Simulation summary

| formula | symmetry | case | functional | remark | result |
|---|---|---|---|---|---|
| rhombohedral GaF₃ | - | (101̄4) face, top layer F, then GaF | r²SCAN | - | occupied surface-state energy relative to the VBM 1.68 eV; directionally averaged tensile surface stress -0.2 N/m |
| C₇H₉Cl₄Hg₂NO | P1̄ | (100) face, top layer H₂Cl, then CCl, H, C, C, N and Hg₂C₃H₃ | r²SCAN+rVV10 | - | occupied surface-state energy relative to the VBM 0.29 eV; directionally averaged tensile surface stress 0.0 N/m |
| γ-LiIO₃ | - | (110) face, top layer O, then I and O | r²SCAN | - | occupied surface-state energy relative to the VBM 0.18 eV; surface LUMO depth below the bulk conduction band minimum 0.15 eV; directionally averaged tensile surface stress 0.4 N/m |
| Ba(NO₃)Cl | Pnma | (101) face, top layer 3 O, then Ba | r²SCAN | - | occupied surface-state energy relative to the VBM 0.45 eV; directionally averaged tensile surface stress 0.0 N/m |
| indium titanium oxide In₂Ti₂O₇ | C2/m | (110) face, top layer O, then O and In | r²SCAN | - | occupied surface-state energy relative to the VBM 0.38 eV; directionally averaged tensile surface stress 2.4 N/m |
| terbium rhodium oxide TbRhO₃ | Pnma | (010) face, top layer half a plane of Rh, then O | r²SCAN | 4f levels left out | occupied surface-state energy relative to the VBM 0.11 eV; surface LUMO depth below the bulk conduction band minimum 0.32 eV; directionally averaged tensile surface stress 0.5 N/m |
| Sr₂P₂S₆ | P2₁/c | (010) face, top layer S, then S | r²SCAN | - | occupied surface-state energy relative to the VBM 0.25 eV; directionally averaged tensile surface stress 0.0 N/m |
| Zr3N4 | Pnma | (101) surface, ending in ZrN over N | r²SCAN | - | occupied surface-state energy relative to the VBM 0.37 eV; surface LUMO depth below the bulk conduction band minimum 0.63 eV; directionally averaged tensile surface stress -1.4 N/m |
| dolomite-type SrSn(BO₃)₂ | - | (101̄4) face, top layer O, then O and B | r²SCAN | - | occupied surface-state energy relative to the VBM 0.68 eV; surface LUMO depth below the bulk conduction band minimum 0.46 eV; directionally averaged tensile surface stress 1.6 N/m |
| LaSiP3 | P21/c | (102) surface, ending in 0.5 P (out of SiP) over La, P, SiP0.5 (out of SiP) and P | r²SCAN | - | occupied surface-state energy relative to the VBM 0.28 eV; directionally averaged tensile surface stress 1.2 N/m |
| Nd(ClO4)3 | P63/m | (10-11) surface, ending in O (out of 4 O) over O (out of ClO), O (out of ClO), Cl (out of ClO), O, Cl (out of ClO), 3 O (out of 4 O) and O | r²SCAN | 4f levels left out | occupied surface-state energy relative to the VBM 0.54 eV; directionally averaged tensile surface stress 0.7 N/m |
| strontium chromium oxide Sr₂Cr₃O₈ | P1̄ | (011) face, top layer O, then O and SrCr | r²SCAN+U | - | occupied surface-state energy relative to the VBM 0.45 eV; directionally averaged tensile surface stress 0.6 N/m |
| CaGaO(BO3) | Ccc2 | (010) surface, ending in O over Ca | r²SCAN | - | occupied surface-state energy relative to the VBM 0.11 eV; directionally averaged tensile surface stress 0.0 N/m |
| Ba3TeS2 | P-3m1 | (10-11) surface, ending in half a plane of Te over Ba | r²SCAN+rVV10 | - | occupied surface-state energy relative to the VBM 0.31 eV; directionally averaged tensile surface stress 0.4 N/m |
| scheelite-type KReO₄ | - | (101) face, top layer O, then O, Re and O | r²SCAN | - | occupied surface-state energy relative to the VBM 0.45 eV; directionally averaged tensile surface stress 0.1 N/m |
| monoclinic CeNbO₄ | - | (111̄) face, top layer O, then Nb | r²SCAN+U | - | occupied surface-state energy relative to the VBM 0.37 eV; directionally averaged tensile surface stress -1.0 N/m |